Simulation summary

Task: estimate the PBEsol result for Fe9CoPt2 (space group C2/m) (biaxially strained by +1.5% in the (001) plane).
Answer: magnetization M 2.2 Bohr magnetons per atom

Q: What does rSCAN give for MnFePtNi (space group P4mm) (remark: not the ground state; doubtful: it includes the strain energy of another functional's geometry)?
A: The formation energy is -0.2 eV per atom.

Q: What does PET-OMat-S (machine-learned potential) give for MnAu4CuGa2 (space group P4/mmm) (remark: not the ground state)?
A: The Hill-averaged shear modulus G_H is 14.07 GPa, the Young's modulus E in the Hill approximation is 40.48 GPa, the c11 is 149.0 GPa, the c12 is 67.97 GPa, the c13 is 108.4 GPa and the c33 is 117.0 GPa.

Task: estimate the r2SCAN result for VIn2AlO6 (space group R3).
Answer: a-axis lattice constant 5.222 Å, unit cell dimension c 13.69 Å, mass density 6.220 g/cm^3 and mean distance to the closest neighbouring atom 1.971 Å

Task: estimate the PET-OMat-S (machine-learned potential) result for CrCo8 (space group I4/mmm).
Answer: formation energy 0.1 eV per atom

Task: estimate the HSE06 result for Al7As4Sb3 (space group R3) (+2.4% strain applied along the [0001] axis).
Answer: electron band mass 0.32 mₑ

As measured, UPb (phase not stated) has a formation enthalpy of -37.6 kJ/mol (298 K).
Q: What does SevenNet-l3i5 (machine-learned potential) give for UPb (space group Pm-3m)?
A: The formation energy is 0.4 eV per atom.

Task: estimate the PBEsol result for Pb2PtO2F2 (space group I4/mmm).
Answer: formation energy -1.3 eV per atom

Q: What does r2SCAN give for ZrCoGe (space group Pnma)?
A: The volume is 15 Å3/atom.

Task: estimate the r2SCAN result for CsAuHgSe2 (space group Cmme) (fixed CsAuHgS2 cell).
Answer: bulk modulus K 30 GPa

Task: estimate the LDA result for FeCuGa2 (space group P4/mmm) (-1.2% strain applied along the [001] axis) (remark: doubtful: it relaxed to a cell whose proportions differ from the given one's by over 8%).
Answer: volume 12 Å3/atom

Task: estimate the LDA result for CrAsSiO (space group Pmmn) (spins up-down-up-down) (remark: doubtful).
Answer: DOS near E_F (about ±0.4 eV) 0.321 states/eV per atom